First-principles data

We ran TASK on r2SCAN geometries on Al-substituted Si<sub>3</sub>Ge (P-4m2, 0.694% of Si atoms replaced, dopant density 2.5×10²⁰ cm⁻³) (ordered alloy, periodic array of neutral dopants, site beside 2 Si and 2 Ge, at the undoped r2SCAN lattice, site symmetry mm2, no spin-orbit coupling) (remark: not checked against measurements; another form is close in energy, and other methods may prefer it) and found that its E<sub>V</sub> − E<sub>F</sub> (undoped host with the same number of holes in jellium) is 0.164 eV.
We ran r2SCAN on GaN (space group P63mc) doped with 1.2×10²¹ cm⁻³ Be (2.78% of the Ga sublattice) (neutral dopants on a regular lattice, r2SCAN cell of the dopant-free crystal, SOC off) (remark: not checked against measurements) and found that its E<sub>VBM</sub> − E<sub>F</sub> (pristine host, rigid bands, equal hole concentration) is 0.160 eV and its DOS at the Fermi level in the rigid-band approximation (undoped host, same hole density) is 1.2e+22 per eV per cm³.
We ran LAK on r2SCAN geometries on silicon (space group Fd-3m) with a substitutional aluminum concentration of 1.5×10²¹ atoms/cm³ (3.12 at.%) (neutral dopants on a regular lattice, r2SCAN cell of the dopant-free crystal, SOC off) (remark: not checked against measurements) and found that its valence band maximum relative to the Fermi level is 0.344 eV and its energy difference between the conduction band edge and the Fermi level (E<sub>c</sub> − E<sub>F</sub>) is 1.374 eV.
We ran r2SCAN on SiGe (F-43m) with In replacing 3.7% of the Si atoms (8.7×10²⁰ cm⁻³) (periodically doped ordered alloy, neutral impurities, r2SCAN cell parameters from before doping, excluding SOC) (remark: not checked against measurements) and found that its E<sub>VBM</sub> − E<sub>F</sub> (pristine host, rigid bands, equal hole concentration) is 0.328 eV and its DOS at the Fermi level in the rigid-band approximation (undoped host, same hole density) is 4.3e+21 per eV per cm³.
When SiGe (F-43m) with Al on 3.12% of the Ge sites (7.3×10²⁰ cm⁻³) (ordered alloy, periodic array of neutral dopants, at the undoped r2SCAN lattice, no spin-orbit coupling) is calculated with TASK on r2SCAN geometries (remark: not checked against measurements), the valence band maximum relative to the Fermi level is 0.315 eV and the energy difference between the conduction band edge and the Fermi level (E<sub>c</sub> − E<sub>F</sub>) is 1.362 eV.
When 3C-SiC:B (F-43m, 0.926% of Si sites, [B] = 4.5×10²⁰ cm⁻³) (neutral dopants on a regular lattice, r2SCAN cell of the dopant-free crystal, SOC off) is calculated with TASK on r2SCAN geometries (remark: not checked against measurements), the valence band maximum relative to the Fermi level is 0.061 eV and the energy difference between the conduction band edge and the Fermi level (E<sub>c</sub> − E<sub>F</sub>) is 2.016 eV.
When hexagonal 2H-WS<sub>2</sub> (P63/mmc) with W sites 3.12% occupied by Nb (5.7×10²⁰ dopants/cm³) (bulk layered host at its undoped r2SCAN+rVV10 lattice constants, regularly spaced neutral dopants, without spin-orbit effects) is calculated with LAK on r2SCAN+rVV10 geometries (remark: not checked against measurements), the E<sub>VBM</sub> − E<sub>F</sub> (pristine host, rigid bands, equal hole concentration) is 0.368 eV and the DOS at the Fermi level in the rigid-band approximation (undoped host, same hole density) is 2.6e+21 per eV per cm³.
When hexagonal 2H-WS<sub>2</sub> (P63/mmc) with S sites 1.56% occupied by N (5.7×10²⁰ dopants/cm³) (bulk layered host at its undoped r2SCAN+rVV10 lattice constants, regularly spaced neutral dopants, without spin-orbit effects) is calculated with TASK on r2SCAN+rVV10 geometries (remark: not checked against measurements), the valence band maximum relative to the Fermi level is 0.273 eV and the energy difference between the conduction band edge and the Fermi level (E<sub>c</sub> − E<sub>F</sub>) is 1.546 eV.
When 3C-SiC:Al (F-43m, 1.56% of Si sites, [Al] = 7.6×10²⁰ cm⁻³) (neutral dopants on a regular lattice, r2SCAN cell of the dopant-free crystal, SOC off) is calculated with HSE06 on r2SCAN geometries (remark: not checked against measurements), the valence band maximum relative to the Fermi level is 0.098 eV and the energy difference between the conduction band edge and the Fermi level (E<sub>c</sub> − E<sub>F</sub>) is 2.261 eV.
When In-substituted Si<sub>3</sub>Ge (P-4m2, 6.25% of Ge atoms replaced, dopant density 7.5×10²⁰ cm⁻³) (periodically doped ordered alloy, neutral impurities, r2SCAN cell parameters from before doping, excluding SOC) is calculated with HSE06 on r2SCAN geometries (remark: not checked against measurements), the E<sub>V</sub> − E<sub>F</sub> (undoped host with the same number of holes in jellium) is 0.295 eV.
When Si<sub>3</sub>Ge:B (P-4m2, 4.17% of Si sites, [B] = 1.5×10²¹ cm⁻³) (ordered alloy, periodic array of neutral dopants, site beside 4 Si, at the undoped r2SCAN lattice, site symmetry -42m, no spin-orbit coupling) is calculated with r2SCAN (remark: not checked against measurements; another form is close in energy, and other methods may prefer it), the E<sub>V</sub> − E<sub>F</sub> (undoped host with the same number of holes in jellium) is 0.428 eV.
We ran TASK on r2SCAN geometries on InP (F-43m) with Cd replacing 3.7% of the In atoms (7.3×10²⁰ cm⁻³) (non-SOC calculation, ordered array of charge-neutral dopants, undoped r2SCAN+rVV10 cell parameters) (remark: not checked against measurements) and found that its E<sub>V</sub> − E<sub>F</sub> (undoped host with the same number of holes in jellium) is 0.204 eV.
When Si3Ge (P-4m2) with B on 3.12% of the Ge sites (3.8×10²⁰ cm⁻³) (ordered alloy, periodic array of neutral dopants, at the undoped r2SCAN lattice, no spin-orbit coupling) is calculated with TASK on r2SCAN geometries (remark: not checked against measurements), the E<sub>VBM</sub> − E<sub>F</sub> (pristine host, rigid bands, equal hole concentration) is 0.209 eV and the DOS at the Fermi level in the rigid-band approximation (undoped host, same hole density) is 3e+21 per eV per cm³.
We ran LAK on r2SCAN+rVV10 geometries on 2H-MoS2 (P63/mmc) with Ta on 4.17% of the Mo sites (7.7×10²⁰ cm⁻³) (bulk layered crystal, periodic array of neutral dopants, at the undoped r2SCAN+rVV10 lattice, no spin-orbit coupling) (remark: not checked against measurements) and found that its E<sub>V</sub> − E<sub>F</sub> (undoped host with the same number of holes in jellium) is 0.385 eV.
We ran r2SCAN on r2SCAN+rVV10 geometries on hexagonal 2H-MoSe<sub>2</sub> (P63/mmc) with Mo sites 3.12% occupied by Ta (5.0×10²⁰ dopants/cm³) (bulk layered host at its undoped r2SCAN+rVV10 lattice constants, regularly spaced neutral dopants, without spin-orbit effects) (remark: not checked against measurements; the sampled k-points may miss some valleys) and found that its valence band maximum relative to the Fermi level is 0.209 eV and its energy difference between the conduction band edge and the Fermi level (E<sub>c</sub> − E<sub>F</sub>) is 1.182 eV.
We ran r2SCAN on r2SCAN+rVV10 geometries on hexagonal 2H-WS<sub>2</sub> (P63/mmc) with S sites 1.56% occupied by P (5.7×10²⁰ dopants/cm³) (bulk layered host at its undoped r2SCAN+rVV10 lattice constants, regularly spaced neutral dopants, without spin-orbit effects) (remark: not checked against measurements) and found that its valence band maximum relative to the Fermi level is 0.319 eV and its energy difference between the conduction band edge and the Fermi level (E<sub>c</sub> − E<sub>F</sub>) is 1.418 eV.